HSE06-D3//r2SCAN+rVV10 gives Ru(EtCp)2 adsorbed on Ge(100)-(2×1), with one Cl on each dimer atom (coverage 0.78 per nm², intact) (remark: not checked against measurements; the gap nearly closes, so it's sensitive to the cell and method) an adsorption energy (negative if bound) of -0.71 eV. RPBE//rev-vdW-DF2 gives H$_{2}$ on Ru(0001) in the presence of preadsorbed EtCp (1.3 ligands/nm²) (1.59 nm² cell) (remark: the same calculation in rev-vdW-DF2 missed its lab check on clean surfaces; an adsorbed state may be short-lived) an adsorption energy (negative if bound) of -0.26 eV. rev-vdW-DF2//r2SCAN+rVV10 gives AlCl3 adsorbed on F-bearing α-quartz SiO2(0001) (9.7 F per nm²) (not dissociated, surface concentration 0.70E14 cm-2) (remark: not checked against measurements; counts from the monomer, though the vapour can be largely dimers) an adsorption energy (negative if bound) of -0.51 eV. rev-vdW-DF2//r2SCAN+rVV10 predicts that COS/Si(100)-(2×1)-Cl (one Cl bonded to each dimer atom) (coverage 0.85 per nm², intact) (remark: not checked against measurements) has an adsorption energy (negative if bound) of -0.15 eV. RPBE//rev-vdW-DF2 predicts that CO$_{2}$ on Rh(211) with 15.0 preadsorbed O atoms per nm² (1.07 nm² cell) (remark: the same calculation in rev-vdW-DF2 missed its lab check on clean surfaces; the surface itself rearranges; the search may have missed a lower arrangement of the layer) has an adsorption energy (negative if bound) of 0.09 eV. r2SCAN+rVV10 gives Mo(CO)6 adsorbed on a bare NiAl(110) slab (not dissociated, surface concentration 1.08E14 cm-2) (remark: this method missed its lab check; at best metastable, as a reacted form is lower in r2SCAN+rVV10) an adsorption energy (negative if bound) of -1.02 eV. vdW-DF2 predicts that PH$_{3}$ on an otherwise clean Ir(111) surface (coverage 0.98 per nm², intact) (remark: the same calculation in r2SCAN+rVV10 missed its lab check; at best metastable, as a reacted form is lower in r2SCAN+rVV10) has an adsorption energy (negative if bound) of -1.34 eV. RPBE-D3//r2SCAN+rVV10 predicts that atomic O adsorbed on fluorinated monoclinic HfO2(-111), with 18.3 F per nm² (coverage 0.76 per nm²) (remark: not checked against measurements; the surface is metastable, as it has a lower form; a bond of the surface opens) has an adsorption energy (negative if bound) of -1.68 eV and an adsorption energy (against half a free O2 molecule) of 1.21 eV. HSE06-D3//r2SCAN+rVV10 predicts that ZnEt2 adsorbed on fluorinated rutile TiO2(110), with 5.2 terminal F and 5.2 bridging F per nm² (coverage 0.87 per nm², intact) (remark: not checked against measurements; its spin isn't that in which it was relaxed; the gap nearly closes, so it's sensitive to the cell and method; depends on the slab's thickness; the surface is metastable, as it has a lower form; at best metastable, as a reacted form is lower in r2SCAN+rVV10) has an adsorption energy (negative if bound) of -1.03 eV. rev-vdW-DF2 gives chd adsorbed on Si-terminated hexagonal MoSi2(10-11) (chd: 1,3-cyclohexadiene) (remark: this method missed its lab check) an adsorption energy (negative if bound) of -1.47 eV and a formation energy (against CH4(g) and H2(g)) of 5.08 eV. rev-vdW-DF2//r2SCAN+rVV10 predicts that SiF$_{4}$/β-Si$_{3}$N$_{4}$(0001) with 6.0 F nm⁻² and 6.0 NH nm⁻² (coverage 0.67 per nm², intact) (remark: not checked against measurements) has an adsorption energy (negative if bound) of -0.25 eV. RPA@PBEsol//r2SCAN+rVV10 gives SiMe3(NMe2) adsorbed on Si0.5Ge0.5(100)-(2×1), with one H on each dimer atom (coverage 0.82 per nm², intact) (remark: not checked against measurements; one random arrangement of the alloy) an adsorption energy (negative if bound) of -0.33 eV.